{"compound": "(010)-oriented monoclinic ZrO2 between two (001)-oriented TiN electrodes with O added at an areal density of 5.5 nm⁻²", "system": "O atom (bonded to 1 Al at 1.85 Å and 3 Zr at 2.27 to 2.29 Å; bonded to the added Al; 4.4 Å into the monoclinic ZrO2(010) from the electrode's outer plane) at Al on Zr's site (3.4 Å into the monoclinic ZrO2(010) from the electrode's outer plane) in a stack", "method": "LAK ΔSCF on r2SCAN geometries", "remark": "atoms' shifts narrowly missed their lab check; one small model of the interface; includes a wider rearrangement of the stack; atoms move off their sites; the oxide's binding energies are probably too high", "O 1s binding energy relative to the Fermi level, calibrated to one measured line [eV]": 530.94}